RhCo2Ni3Al6 [Amm2], neutral antisite Co on the Al sublattice (Co(Al)) (next to 6 Al, 4 Co, 2 Ni and 2 Rh), 24 atoms per supercell by r2SCAN (remark: doubtful: the cells may be in different spin or electronic states, so their differences needn't come from the stated change) => near-Fermi-level density of states (DOS, window half-width ≈ 0.4 eV) 0.417 states/eV per atom
Mg2Y2Pd8SnPb3 [Cm] by r2SCAN => near-Fermi-level density of states (DOS, window half-width ≈ 0.4 eV) 0.401 states/eV per atom, energy relative to the composition-weighted average of MgYPd4Sn2 and MgYPd4Pb2 in their R-3m forms -3.291 meV per atom
ordered BaGa0.5Al0.5 [R3m], substitutional Cu on the Ga site (Cu(Ga)), 1 out of 7 by HISS => near-Fermi-level density of states (DOS, window half-width ≈ 0.4 eV) 0.658 states/eV per atom
Cs2TaClBr5 [I4mm], substitutional Bi on the Ta site (Bi(Ta)), 1 out of 4 by HLE17 => near-Fermi-level density of states (DOS, window half-width ≈ 0.4 eV) 0.664 states/eV per atom